Simulation summary

Calculations on a (103)-oriented surface of silver tetrathioarsenate (Ag3AsS4) (I-42m) with r2SCAN (remark: perhaps lowered by a distortion) yield a surface energy σ of 0.35 J/m². With r2SCAN, we obtain for SnSc3 (P6_3/mmc) a formation enthalpy of -0.51 eV per atom. Calculations on Ag3SbS4 (Pmn21) with HSE06 yield a calculated bandgap energy of 1.19 eV. Calculations on HoHCl2 (P63/mmc) with r2SCAN+rVV10 yield a V/N of 19.1 Å3/atom.